Simulation summary

r²SCAN run on Be8Na5O11Rb (space group P-1, #2) finished: Rb 4p orbital occupancy per atom = 5.9, Rb 4p-band center vs. VBM (occupied states) = -9.25 eV, O 2p orbital occupancy per atom = 5.1, O 2p-band center vs. VBM (occupied states) = -1.91 eV
r²SCAN+U run on Ca2Mo3O8 (space group P-1, #2) finished: saturation magnetisation μ_0M_s = 0.13 T
r²SCAN+rVV10 run on GaSe2Te (space group Pm, #6) finished: heat of formation = -0.35 eV atom⁻¹
r²SCAN shifted to the HSE06 gap run on B2K3LaO6 (space group Pnnm, #58) finished: direct optical absorption onset E_onset at 1 μm⁻¹ = 6.01 eV, calculated excess of the optical onset over the energy gap = 1.32 eV, direct optical absorption onset E_onset at 10 μm⁻¹ = 6.82 eV, direct-transition absorption coefficient α(589 nm) = 0.00 per μm, maximum theoretical PV efficiency for a 0.5-micrometer-thick absorber (direct absorption only) = 0.0 %
r²SCAN run on Au4Sr (space group I4/mmm, #139) finished: heat of formation = -0.48 eV atom⁻¹
r²SCAN run on B2CaIr3 (space group P6/mmm, #191) finished: small-sphere absorption in water over the 400–700 nm range = 12 μm²/μm³, small-sphere absorption in water over the 700–1350 nm range = 7.6 μm²/μm³
r²SCAN+rVV10 run on Ag3BrCl2 (space group Cc, #9) finished: electron effective mass = 0.29 mₑ
r²SCAN run on B2Fe5Ta2V (space group P4/mbm, #127) finished: elastic stiffness constant C11 = 465 GPa, elastic stiffness constant C12 = 142 GPa, elastic stiffness constant C13 = 132 GPa, elastic stiffness constant C33 = 290 GPa, elastic stiffness constant C44 = 174 GPa, elastic stiffness constant C66 = 189 GPa
r²SCAN+rVV10 run on Cs3RbMg2Br8 (space group P-3m1) finished: cell volume per atom = 40.2 Å³ per atom
r²SCAN+rVV10 run on BBrC20F14 (space group P-1, #2) finished: average Bader volume per B atom = 3.2 Å³, average Bader volume per C atom = 8.8 Å³, average Bader volume per Br atom = 36.1 Å³, average Bader volume per F atom = 15.2 Å³
r²SCAN run on AuLaSi3 (space group P2/m, #10) finished: cell volume per atom = 20.1 Å³ per atom
r²SCAN run on Au2CuIn3Sc3 (space group P-62m, #189) finished: zz component of the Sc electric-field-gradient tensor in its principal axis system = 1.57 ×10²¹ V/m², EFG asymmetry parameter η at the Sc site = 0.91, magnitude of e²qQ/h at the Sc site = 8.36 MHz, highest zero-field quadrupole resonance frequency of the Sc nuclei = 1.63 MHz, zz component of the Cu electric-field-gradient tensor in its principal axis system = 3.38 ×10²¹ V/m², EFG asymmetry parameter η at the Cu site = 0.00
r²SCAN+rVV10 run on Br4K2NpO2 (space group C2/m, #12) finished: cell volume per atom = 27.9 Å³ per atom
r²SCAN run on GeLaRh (space group P2_1/c, #14) finished: unscreened free-electron (Drude) plasma energy = 2.70 eV, minimum unscreened plasma energy over polarizations = 2.26 eV, energy of the lowest-lying plasmon = 13.45 eV, localized surface plasmon resonance quality factor −ε_1/ε_2 at 633 nm = 0.15, solar absorptance at zero transmittance = 44 %, T_vis of a 10 nm film = 29 %
r²SCAN+U run on iron phosphate (FePO4) (space group Pc, #7) finished: minimum P–O interatomic distance = 1.52 angstrom, minimum Fe–O interatomic distance = 1.85 angstrom
HSE run on Br6InRb5 (space group C2/m, #12) finished: calculated E_gap = 4.39 eV
r²SCAN run on AuGaMg3 (space group C2/m, #12) finished: reflectivity at 450 nm = 73 %, reflectivity at 550 nm = 76 %, reflectivity at 633 nm = 70 %, reflectivity at 650 nm = 69 %
r²SCAN+rVV10 run on Cl6GaRbZr (space group P-31c, #163) finished: Rb 4p orbital occupancy per atom = 6.0, Rb 4p-band center vs. VBM (occupied states) = -9.46 eV, Ga 4s orbital occupancy per atom = 1.9, Ga 4s-band center vs. VBM (occupied states) = -2.23 eV, Ga 4p orbital occupancy per atom = 0.8, Zr 4d orbital occupancy per atom = 2.4
r²SCAN run on Au2LaY (space group P4/mmm, #123) finished: small-sphere absorption in water over the 400–700 nm range = 31 μm²/μm³, small-sphere absorption in water over the 700–1350 nm range = 7.2 μm²/μm³
r²SCAN run on La4O7Pt (space group C2/m, #12) finished: electron DOS effective mass = 1.7 mₑ, effective DOS N_c (T = 300 K) = 5.5e+19 per cm³, spacing of the two lowest CBs = 2.78 eV, hole effective mass m_p* = 1.8 mₑ, density-of-states mass m_d* for holes = 5.6 mₑ, effective valence band density of states (300 K) = 3.3e+20 per cm³
r²SCAN run on Au2CrPd (space group P4/mmm, #123) finished: heat of formation = -0.15 eV atom⁻¹
r²SCAN run on La2Au17 (space group R-3m) finished: electronic DOS at the Fermi energy = 0.40 per eV per atom
r²SCAN+rVV10 run on Ca2Ga2O2Se3 (space group P-3m1) finished: effective mass of holes in the a–b plane = 0.81 mₑ
r²SCAN run on AuPdRhZn3Zr3 (space group P-6, #174) finished: cell volume per atom = 17.4 Å³ per atom